Simulation summary

MoSeTe, atomically thin sheet by PET-MAD-S 1.6+D3(BJ) (machine-learned potential) -> formation energy -0.41 eV per atom
rhombohedral NbSSe (space group R3m, #160) by rev-vdW-DF2 -> formation energy -1.08 eV per atom
tetragonal SnSiGe$_{2}$ (space group P$\bar{4}$m2, #115) by GGA-PBE -> formation energy 0.07 eV per atom
orthorhombic Ti$_{2}$NbVSi$_{3}$Pd (space group Pmm2, #25), 1 + 1 superlattice by PET-OMAD-S (machine-learned potential) (remark: doubtful: it relaxed to a cell whose proportions differ from the given one's by over 8%) -> formation energy -0.55 eV per atom
trigonal TaNbSi$_{2}$C$_{4}$ (space group P3m1, #156), 2 + 2 superlattice by WC (remark: doubtful: it includes the strain energy of another functional's geometry) -> formation energy 0.08 eV per atom
rhombohedral K$_{2}$ClBr (space group R$\bar{3}$m, #166) by DFT-LDA -> formation energy -2.05 eV per atom
tetragonal CeYCu$_{4}$Si$_{2}$Ge$_{2}$ (space group P4mm, #99), 1 + 1 superlattice by r²SCAN (remark: doubtful: it includes the strain energy of another functional's geometry) -> formation energy -0.58 eV per atom
SrSe2 (space group I4/mmm) by MACE-MPA-0 (machine-learned potential) -> formation energy -1.23 eV per atom